Calculated properties

compound	system	functional	remark	surface energy γ (mean of both faces, relative to the crystal and free H2O at 0 K) [J/m^2]	ΔE_ads per H2O vs. the bare slab (exothermic if negative) [eV]
a free-standing (010) film of 6 cation layers cut from monoclinic (P21/c) HfO2	with 1 H2O taken up on each face per 26 Å² cell	PBEsol on r2SCAN+rVV10 geometries	the same calculation in r2SCAN+rVV10 missed its lab check	0.62	-1.407